Computed values

gaseous HfCp2(OH), name: bis(cyclopentadienyl)(hydroxo)hafnium by binary-encounter-Bethe (BEB) theory on Hartree-Fock orbitals with an ωB97M-V threshold (remark: not checked against measurements; Hartree-Fock's electronic state may differ from DFT's) → total electron-impact ionization cross section at 8 eV 0.728 Å², total electron-impact ionization cross section at 10 eV 1.79 Å², total electron-impact ionization cross section at 12 eV 3.53 Å², total electron-impact ionization cross section at 15 eV 6.15 Å², total electron-impact ionization cross section at 20 eV 11.7 Å², total electron-impact ionization cross section at 30 eV 19.9 Å²
gaseous CoCp(PH3), name: (cyclopentadienyl)(phosphine)cobalt by binary-encounter-Bethe (BEB) theory on Hartree-Fock orbitals with an ωB97M-V threshold (remark: not checked against measurements; Hartree-Fock's electronic state may differ from DFT's) → total electron-impact ionization cross section at 8 eV 0.290 Å², total electron-impact ionization cross section at 10 eV 1.10 Å², total electron-impact ionization cross section at 12 eV 1.99 Å², total electron-impact ionization cross section at 15 eV 3.61 Å², total electron-impact ionization cross section at 20 eV 7.23 Å², total electron-impact ionization cross section at 30 eV 12.7 Å²
gaseous SiMe2(SH), name: dimethyl(sulfanyl)silicon by binary-encounter-Bethe (BEB) theory on Hartree-Fock orbitals with an ωB97M-V threshold (remark: not checked against measurements) → total electron-impact ionization cross section at 8 eV 0.151 Å², total electron-impact ionization cross section at 10 eV 0.547 Å², total electron-impact ionization cross section at 12 eV 1.16 Å², total electron-impact ionization cross section at 15 eV 2.62 Å², total electron-impact ionization cross section at 20 eV 5.79 Å², total electron-impact ionization cross section at 30 eV 9.97 Å²
gaseous CuCp2, name: bis(cyclopentadienyl)copper by binary-encounter-Bethe (BEB) theory on Hartree-Fock orbitals with an ωB97M-V threshold (remark: not checked against measurements; its ionization threshold is unsure; Hartree-Fock's electronic state may differ from DFT's) → total electron-impact ionization cross section at 8 eV 0.114 Å², total electron-impact ionization cross section at 10 eV 1.14 Å², total electron-impact ionization cross section at 12 eV 2.61 Å², total electron-impact ionization cross section at 15 eV 4.71 Å², total electron-impact ionization cross section at 20 eV 9.36 Å², total electron-impact ionization cross section at 30 eV 16.4 Å²
gaseous Ga(dmae), name: (2-dimethylaminoethoxo)gallium by binary-encounter-Bethe (BEB) theory on Hartree-Fock orbitals with an ωB97M-V threshold (remark: not checked against measurements) → total electron-impact ionization cross section at 8 eV 0.00741 Å², total electron-impact ionization cross section at 10 eV 0.526 Å², total electron-impact ionization cross section at 12 eV 1.16 Å², total electron-impact ionization cross section at 15 eV 2.51 Å², total electron-impact ionization cross section at 20 eV 5.69 Å², total electron-impact ionization cross section at 30 eV 10.8 Å²
gaseous CrCp2, name: bis(cyclopentadienyl)chromium by binary-encounter-Bethe (BEB) theory on Hartree-Fock orbitals with an ωB97M-V threshold (remark: not checked against measurements; Hartree-Fock's electronic state may differ from DFT's) → total electron-impact ionization cross section at 8 eV 0.296 Å², total electron-impact ionization cross section at 10 eV 1.02 Å², total electron-impact ionization cross section at 12 eV 2.44 Å², total electron-impact ionization cross section at 15 eV 4.64 Å², total electron-impact ionization cross section at 20 eV 9.54 Å², total electron-impact ionization cross section at 30 eV 17.1 Å²
gaseous Ti(NH2)3, name: triamidotitanium by binary-encounter-Bethe (BEB) theory on Hartree-Fock orbitals with an ωB97M-V threshold (remark: not checked against measurements; Hartree-Fock's electronic state may differ from DFT's; may be too high, from the shift of the highest orbital) → total electron-impact ionization cross section at 8 eV 0.607 Å², total electron-impact ionization cross section at 10 eV 1.50 Å², total electron-impact ionization cross section at 12 eV 2.53 Å², total electron-impact ionization cross section at 15 eV 4.04 Å², total electron-impact ionization cross section at 20 eV 6.68 Å², total electron-impact ionization cross section at 30 eV 10.1 Å²
gaseous NbI4, name: niobium tetraiodide by binary-encounter-Bethe (BEB) theory on Hartree-Fock orbitals with an ωB97M-V threshold (remark: not checked against measurements; its ionization threshold is unsure; Hartree-Fock's electronic state may differ from DFT's) → total electron-impact ionization cross section at 8 eV 0.0844 Å², total electron-impact ionization cross section at 10 eV 0.379 Å², total electron-impact ionization cross section at 12 eV 2.01 Å², total electron-impact ionization cross section at 15 eV 6.85 Å², total electron-impact ionization cross section at 20 eV 13.3 Å², total electron-impact ionization cross section at 30 eV 20.2 Å²
gaseous Ru(Me-amd), name: (N,N'-dimethylacetamidinato)ruthenium by binary-encounter-Bethe (BEB) theory on Hartree-Fock orbitals with an ωB97M-V threshold (remark: not checked against measurements; its ionization threshold is unsure; Hartree-Fock's electronic state may differ from DFT's; a ground state's spin is unsure) → total electron-impact ionization cross section at 8 eV 0.502 Å², total electron-impact ionization cross section at 10 eV 1.52 Å², total electron-impact ionization cross section at 12 eV 2.76 Å², total electron-impact ionization cross section at 15 eV 5.00 Å², total electron-impact ionization cross section at 20 eV 9.46 Å², total electron-impact ionization cross section at 30 eV 15.7 Å²
gaseous Fe(C4H6), name: (butadiene)iron by binary-encounter-Bethe (BEB) theory on Hartree-Fock orbitals with an ωB97M-V threshold (remark: not checked against measurements; its ionization threshold is unsure; Hartree-Fock's electronic state may differ from DFT's) → total electron-impact ionization cross section at 8 eV 0.313 Å², total electron-impact ionization cross section at 10 eV 1.16 Å², total electron-impact ionization cross section at 12 eV 1.98 Å², total electron-impact ionization cross section at 15 eV 3.32 Å², total electron-impact ionization cross section at 20 eV 5.85 Å², total electron-impact ionization cross section at 30 eV 9.50 Å²
gaseous Mo(NtBu)2(NMe2)2, name: bis(tert-butylimido)bis(dimethylamido)molybdenum by binary-encounter-Bethe (BEB) theory on Hartree-Fock orbitals with an ωB97M-V threshold (remark: not checked against measurements; Hartree-Fock's electronic state may differ from DFT's) → total electron-impact ionization cross section at 8 eV 0.221 Å², total electron-impact ionization cross section at 10 eV 0.842 Å², total electron-impact ionization cross section at 12 eV 2.15 Å², total electron-impact ionization cross section at 15 eV 5.51 Å², total electron-impact ionization cross section at 20 eV 14.9 Å², total electron-impact ionization cross section at 30 eV 29.4 Å²
gaseous Bi(SH), name: (sulfanyl)bismuth by binary-encounter-Bethe (BEB) theory on Hartree-Fock orbitals with an ωB97M-V threshold (remark: not checked against measurements) → total electron-impact ionization cross section at 8 eV 0.0427 Å², total electron-impact ionization cross section at 10 eV 0.643 Å², total electron-impact ionization cross section at 12 eV 1.79 Å², total electron-impact ionization cross section at 15 eV 3.53 Å², total electron-impact ionization cross section at 20 eV 5.81 Å², total electron-impact ionization cross section at 30 eV 8.27 Å²
gaseous ZrCl2, name: zirconium dichloride by binary-encounter-Bethe (BEB) theory on Hartree-Fock orbitals with an ωB97M-V threshold (remark: not checked against measurements; its ionization threshold is unsure; Hartree-Fock's electronic state may differ from DFT's) → total electron-impact ionization cross section at 8 eV 0.102 Å², total electron-impact ionization cross section at 10 eV 0.480 Å², total electron-impact ionization cross section at 12 eV 0.918 Å², total electron-impact ionization cross section at 15 eV 2.51 Å², total electron-impact ionization cross section at 20 eV 5.35 Å², total electron-impact ionization cross section at 30 eV 8.56 Å²
gaseous IrCp(CO)(py), name: carbonyl(cyclopentadienyl)(pyridine)iridium by binary-encounter-Bethe (BEB) theory on Hartree-Fock orbitals with an ωB97M-V threshold (remark: not checked against measurements; Hartree-Fock's electronic state may differ from DFT's) → total electron-impact ionization cross section at 8 eV 0.751 Å², total electron-impact ionization cross section at 10 eV 1.78 Å², total electron-impact ionization cross section at 12 eV 3.68 Å², total electron-impact ionization cross section at 15 eV 6.73 Å², total electron-impact ionization cross section at 20 eV 12.7 Å², total electron-impact ionization cross section at 30 eV 22.2 Å²
gaseous MoCl3(PMe3)2, name: trichlorobis(trimethylphosphine)molybdenum by binary-encounter-Bethe (BEB) theory on Hartree-Fock orbitals with an ωB97M-V threshold (remark: not checked against measurements; Hartree-Fock's electronic state may differ from DFT's) → total electron-impact ionization cross section at 8 eV 0.134 Å², total electron-impact ionization cross section at 10 eV 0.408 Å², total electron-impact ionization cross section at 12 eV 1.66 Å², total electron-impact ionization cross section at 15 eV 5.74 Å², total electron-impact ionization cross section at 20 eV 14.3 Å², total electron-impact ionization cross section at 30 eV 26.5 Å²
gaseous GeH2(SMe2), name: (dimethyl sulfide)dihydridogermanium by binary-encounter-Bethe (BEB) theory on Hartree-Fock orbitals with an ωB97M-V threshold (remark: not checked against measurements) → total electron-impact ionization cross section at 8 eV 0.0491 Å², total electron-impact ionization cross section at 10 eV 0.848 Å², total electron-impact ionization cross section at 12 eV 1.89 Å², total electron-impact ionization cross section at 15 eV 3.72 Å², total electron-impact ionization cross section at 20 eV 6.81 Å², total electron-impact ionization cross section at 30 eV 11.1 Å²
gaseous TaCl2Br2, name: dibromodichlorotantalum by binary-encounter-Bethe (BEB) theory on Hartree-Fock orbitals with an ωB97M-V threshold (remark: not checked against measurements; Hartree-Fock's electronic state may differ from DFT's) → total electron-impact ionization cross section at 8 eV 0.0495 Å², total electron-impact ionization cross section at 10 eV 0.283 Å², total electron-impact ionization cross section at 12 eV 0.525 Å², total electron-impact ionization cross section at 15 eV 2.40 Å², total electron-impact ionization cross section at 20 eV 7.00 Å², total electron-impact ionization cross section at 30 eV 12.6 Å²
gaseous Hf(NMe2)2(OH)2, name: bis(dimethylamido)dihydroxohafnium by binary-encounter-Bethe (BEB) theory on Hartree-Fock orbitals with an ωB97M-V threshold (remark: not checked against measurements; Hartree-Fock's electronic state may differ from DFT's) → total electron-impact ionization cross section at 8 eV 0.0554 Å², total electron-impact ionization cross section at 10 eV 0.559 Å², total electron-impact ionization cross section at 12 eV 1.23 Å², total electron-impact ionization cross section at 15 eV 3.01 Å², total electron-impact ionization cross section at 20 eV 7.67 Å², total electron-impact ionization cross section at 30 eV 14.9 Å²
gaseous HfCl(OMe), name: chloro(methoxo)hafnium by binary-encounter-Bethe (BEB) theory on Hartree-Fock orbitals with an ωB97M-V threshold (remark: not checked against measurements; Hartree-Fock's electronic state may differ from DFT's; the spin-orbit correction may lower a closed shell slightly too much) → total electron-impact ionization cross section at 8 eV 0.175 Å², total electron-impact ionization cross section at 10 eV 0.942 Å², total electron-impact ionization cross section at 12 eV 1.59 Å², total electron-impact ionization cross section at 15 eV 3.15 Å², total electron-impact ionization cross section at 20 eV 5.78 Å², total electron-impact ionization cross section at 30 eV 9.20 Å²
gaseous BMe2, name: dimethylboron by binary-encounter-Bethe (BEB) theory on Hartree-Fock orbitals with an ωB97M-V threshold (remark: not checked against measurements) → total electron-impact ionization cross section at 8 eV 0.149 Å², total electron-impact ionization cross section at 10 eV 0.495 Å², total electron-impact ionization cross section at 12 eV 0.785 Å², total electron-impact ionization cross section at 15 eV 1.31 Å², total electron-impact ionization cross section at 20 eV 3.18 Å², total electron-impact ionization cross section at 30 eV 5.80 Å²
gaseous Bi(NMe2)2, name: bis(dimethylamido)bismuth by binary-encounter-Bethe (BEB) theory on Hartree-Fock orbitals with an ωB97M-V threshold (remark: not checked against measurements) → total electron-impact ionization cross section at 8 eV 0.345 Å², total electron-impact ionization cross section at 10 eV 1.05 Å², total electron-impact ionization cross section at 12 eV 2.11 Å², total electron-impact ionization cross section at 15 eV 4.08 Å², total electron-impact ionization cross section at 20 eV 8.34 Å², total electron-impact ionization cross section at 30 eV 14.6 Å²
gaseous Sn(NMe2)4, name: tetrakis(dimethylamido)tin (TDMASn) by binary-encounter-Bethe (BEB) theory on Hartree-Fock orbitals with an ωB97M-V threshold (remark: not checked against measurements) → total electron-impact ionization cross section at 8 eV 0.135 Å², total electron-impact ionization cross section at 10 eV 1.03 Å², total electron-impact ionization cross section at 12 eV 2.28 Å², total electron-impact ionization cross section at 15 eV 4.96 Å², total electron-impact ionization cross section at 20 eV 12.1 Å², total electron-impact ionization cross section at 30 eV 23.1 Å²
gaseous SiMe2Br, name: bromodimethylsilicon by binary-encounter-Bethe (BEB) theory on Hartree-Fock orbitals with an ωB97M-V threshold (remark: not checked against measurements) → total electron-impact ionization cross section at 8 eV 0.0568 Å², total electron-impact ionization cross section at 10 eV 0.407 Å², total electron-impact ionization cross section at 12 eV 0.920 Å², total electron-impact ionization cross section at 15 eV 2.46 Å², total electron-impact ionization cross section at 20 eV 5.63 Å², total electron-impact ionization cross section at 30 eV 9.78 Å²
gaseous Ir(acac), name: (acetylacetonato)iridium by binary-encounter-Bethe (BEB) theory on Hartree-Fock orbitals with an ωB97M-V threshold (remark: not checked against measurements; Hartree-Fock's electronic state may differ from DFT's) → total electron-impact ionization cross section at 8 eV 0.327 Å², total electron-impact ionization cross section at 10 eV 1.28 Å², total electron-impact ionization cross section at 12 eV 2.68 Å², total electron-impact ionization cross section at 15 eV 4.67 Å², total electron-impact ionization cross section at 20 eV 8.72 Å², total electron-impact ionization cross section at 30 eV 14.8 Å²